Computed values

Within r²SCAN, Tl$_2$Pd$_3$Ca [P6mm] is found to have a net spin moment of 0.00 Bohr magnetons per atom.